{"formula": "(101) ErNiGa surface", "sg": "Pnma", "case": "Er-terminated, with ErNi beneath", "xc": "r²SCAN", "surface energy [J/m2]": 1.25}
{"formula": "(10-10) Y8CoIn3 surface", "sg": "P63mc", "case": "terminated by 2 Y, with Y beneath", "xc": "r²SCAN", "work function [eV]": 2.97}